Crystal  Symmetry  Method  Result
Ga3VO7  R3m  r2SCAN meta-GGA  gap slope with pressure 7.2 meV/GPa; calculated gap slope with log volume -1.10 eV; calculated least direct gap slope with log volume -1.18 eV; hydrostatic bulk modulus 152 GPa
CrGa3  P4_2/mnm  r2SCAN meta-GGA  volume 17 Å³ per atom
HgBeS2  Pmn2_1  HSE06 hybrid DFT  calculated least direct gap 2.05 eV; calculated band gap with spin-orbit coupling 1.98 eV; calculated least direct gap with spin-orbit coupling 2.05 eV
Rb2AmO4  I4/mmm  r2SCAN meta-GGA  electron density of states mass 9.1 m_e; effective density of conduction states at 300 K 6.9e+20 per cm³; distance to the next conduction band of its spin 0.19 eV; hole mass 4.6 m_e; hole density of states mass 6.2 m_e; effective density of valence states at 300 K 3.9e+20 per cm³
Li3MnPtO6  C2  r2SCAN meta-GGA  resistivity times mean free path along worst axis 200 ×10⁻¹⁶ Ω m²; spin polarisation of current 100 %
CaZnAl  Pnma  r2SCAN meta-GGA  reflectance (450 nm) 59 %; reflectance (550 nm) 64 %; reflectance (633 nm) 62 %; reflectance (650 nm) 60 %
Zr2Ir2BiAs  Pm  r2SCAN meta-GGA  electron mass (at 4° from c) 0.12 m_e; electron mass (across that direction) 0.11 m_e
Na3WF8  C2/c  r2SCAN+U  electrons per atom (filled shells, W 5d) 2.9; band centre from the valence band top (filled shells, W 5d) -5.31 eV; electrons per atom (filled shells, F 2p) 5.6; band centre from the valence band top (filled shells, F 2p) -4.27 eV
Rb2NaZnBi2  Ibam  r2SCAN+rVV10  magnetisation 0.038 T; spin polarisation at Fermi level -26 %
NaAgSiF6  P312  r2SCAN meta-GGA  hole mass (in the ab plane) 17 m_e; hole mass (along c) 49 m_e
FePdBr4  I-4  r2SCAN+U+rVV10  nearest neighbours (Pd–Br) 2.46 Å; nearest neighbours (Fe–Br) 2.48 Å
ordered Cs0.625Rb0.375Br  R-3m  HSE06 hybrid DFT  calculated band gap 5.5 eV